Computed values

Crystal  Case  Functional  Remark  Result
gaseous WO2H2  name: dihydridodioxotungsten  binary-encounter-Bethe (BEB) theory on G0W0 levels//ωB97X-D3(BJ)  not checked against measurements  total electron-impact ionization cross section at 15 eV 0.634 Å²; total electron-impact ionization cross section at 20 eV 2.60 Å²; total electron-impact ionization cross section at 30 eV 5.23 Å²; total electron-impact ionization cross section at 50 eV 7.49 Å²; total electron-impact ionization cross section at 70 eV 8.18 Å²; total electron-impact ionization cross section at 100 eV 8.23 Å²
gaseous FeF3  name: iron trifluoride  binary-encounter-Bethe (BEB) theory on Hartree-Fock orbitals with an ωB97M-V threshold  not checked against measurements  total electron-impact ionization cross section at 15 eV 0.0432 Å²; total electron-impact ionization cross section at 20 eV 0.544 Å²